{"compound": "AuInSe₂", "space_group": "P3m1", "method": "optB88-vdW", "near-Fermi-level density of states (DOS, window half-width ≈ 0.2 eV) [states/eV per atom]": 0.209}